Calculated properties

1. gas-phase dissociative electron attachment e⁻ + Si(NEt2)(OMe)3 → Si(OMe)3 + NEt2⁻: r²SCAN-D4//ωB97X-D3(BJ) (remark: not checked against measurements) thermodynamic energy threshold E_thr at 0 K 3.36 eV
2. silylated SiO2 (α-cristobalite, (101) face) with 2.4 –OSi(CH₃)₃ and 2.4 residual OH per nm², Cl atom (bonded to Al) of intact adsorbed AlMe2Cl, surface coverage 0.61 nm⁻²: HSE06 ΔSCF on r²SCAN+rVV10 geometries (remark: not checked against measurements; one of several forms of this termination) core-level Cl 2p3/2 binding-energy shift (relative to Cl bonded to Al in gaseous AlMe2Cl) -2.14 eV
3. the gas-phase addition MoO2F2 + HI → MoO(OH)F2I: CCSD(T)//ωB97X-D3(BJ) (remark: not checked against measurements; its basis overbinds saddles with such heavy atoms, so the barrier is probably too low) ΔH‡ (298 K, singlet path, vs. separated reactants) 59.1 kJ/mol
4. O-substitutional C in freestanding ML BiOCl: HSE06 (remark: a further charge may be stable) lowest-energy charge state for a mid-gap Fermi level 2 e, stable charge state, max. 2 e, lowest stable charge state -2 e
5. molybdenite (MoS2) (P6_3/mmc), hydrogen-hydrogen pair (H_i–H_i), 2H polytype, at the measured lattice, charge 0, Ci symmetry, local vibrational mode: the 3rd highest of 4, mainly a rattling of the whole H2 molecule: r²SCAN harmonic isotopic wavenumber shift for H → D substitution at both H sites of the defect -154.4 cm-1, harmonic H/D frequency ratio with both H atoms of the defect replaced by D 1.317
6. [Mn(CH2N5)(H2O)5]+ in aqueous media, octahedral, sextet, ligand bound by 1 ring N; ligand, in any protonation state: 5-aminotetrazolate: ωB97M-V/SMD//B3LYP-D4 with no outer waters HOMO energy level (E_HOMO) -8.716 eV, LUMO level (possibly a diffuse orbital) 0.470 eV, continuum solvation free energy ΔG_solv -360.8 kJ/mol, μ about the COM 14.75 D
7. amorphous 10:1:1 indium-gallium-zinc oxide, O atom (bonded to 2 In and 1 Ga; 2.94 Å from the defect) at an O vacancy holding one H (charge -1; as H on metal; the missing O was bonded to 3 In; nearest metals Ga at 1.6 Å, In at 2.1 Å, In at 2.1 Å, In at 2.2 Å and In at 3.9 Å): HSE06 on r²SCAN geometries (remark: such values missed their lab check; a learned potential made the glass; it may ionize in a larger cell; metals trap two of the electrons, and in HSE06 such forms are almost never as stable as charge +1) ¹⁷O quadrupolar coupling constant C_Q 4.28 MHz
8. substitutional Zr on one Si site 0.5 Å below the Si-terminated (112) surface of tetragonal MoSi2, Zr moves off-site on relaxation: rev-vdW-DF2 (remark: this method missed its lab check on pure metals) ΔE_sub (Zr from Zr(s), Si to Si(s)) -0.17 eV, energy of segregation from the corresponding site 4.4 Å deep to this site (negative if favorable) -1.39 eV
9. fcc Al, fluorine interstitial (F_i), ground-state configuration along the migration path: PBEsol (remark: this method missed its lab check) relaxation volume 13.5 Å³
10. MeOH adsorbed on fluorinated anatase TiO2(101), with 5.2 terminal F and 5.2 bridging F per nm², coverage 0.86 per nm², intact: ωB97M-V//r²SCAN+rVV10 (remark: not checked against measurements) adsorption energy (negative if bound) -0.54 eV
11. bixbyite In2O3(111) slab with 2.3 H adatoms per nm² on its originally bare surface, surface area of 1.78 nm² per cell: r²SCAN+rVV10 (remark: electrons probably enter the slab's conduction band, so it's sensitive to the cell and method) mean Bader charge before modification of surface In bonded to 1 H of the added atoms 1.89 e, mean atoms-in-molecules (AIM) Bader charge after the modification for surface In having 1 added H in its coordination shell 1.73 e, ⟨d(In–O)⟩ of the intact back bonds before modification for surface In bonded to 1 of the added H atoms 2.144 angstrom, mean In–O back-bond length after modification, intact back bonds of surface In bonded to 1 added H 2.275 angstrom
12. adsorbate-free Mo(110) against non-crystalline Si3N4 with 4.3 NH2 and 4.3 NH per square nanometre, initial uptake of MoCl5 after the inhibitor 1-octanethiol (100 Pa; a full layer wherever it stays), precursor gas at 10 Pa: transition-state theory on r²SCAN+rVV10 (no better than guessing on published processes) (remark: this method missed its lab check on sticking probabilities; first steps on ideal surfaces, not a film's selectivity; one patch of a glass that a learned potential made; the slab has a lower form; this approach missed its lab check on selectivity; uptake on Mo(110) is rough; uptake on Si3N4 may be too high) lg of the substrate-to-substrate uptake rate ratio, Mo(110) divided by Si3N4, T = 250 °C -19.2, lg of the substrate-to-substrate uptake rate ratio, Mo(110) divided by Si3N4, T = 400 °C -15.9, lg of the substrate-to-substrate uptake rate ratio, Mo(110) divided by Si3N4, T = 550 °C -13.3